DFT results

## (110) tetragonal Tl2CdGeTe4 surface (I-42m)
r2SCAN+rVV10 results
ionization potential: 4.48 eV

## (111) tetragonal TaW2B2 surface (P4/mbm)
r²SCAN results
E_vac − E_F: 4.76 eV